Formula; Space group; Theory; Result
La3Pd2Al9; Immm; DFT-r2SCAN; "plasma frequency 2.78 eV; rms Fermi velocity 4.21 ×10⁵ m/s; resistivity times mean free path 28.6 ×10⁻¹⁶ Ω m²; lowest plasma frequency 2.24 eV; highest plasma frequency 3.10 eV; resistivity times mean free path along best axis 21.8 ×10⁻¹⁶ Ω m²"
Ag3Pd3Pt; R-3; DFT-r2SCAN; "states at the Fermi level per eV per atom of its element (Pd 4d) 0.97; states at the Fermi level per eV per atom of its element (Pt 5d) 1.13; states at the Fermi level per eV per atom of its element (Ag 4d) 0.081"